{"formula": "chalcopyrite BeSiN2", "sg": "I-42d", "xc": "PET-OMAD-S (machine-learned potential)", "structural energy difference relative to the Pca21 form [meV atom⁻¹]": -104.8}